Simulation summary

When HgPb2Sn2S5 [Cm] is calculated with DFT (PBEsol), the mean distance from the S site to its 6 nearest neighbours is 2.892 Å.